DFT results

| Crystal | Symmetry | Case | Functional | Electron affinity [eV] |
|---|---|---|---|---|
| AlInPAs (112̄0) | R3m, No. 160 | 12.4 Å thick | HSE06 | 3.81 |
| Na3ScCl6 | P21/c | (010) surface, 3.6 Å film | PBE | 4.44 |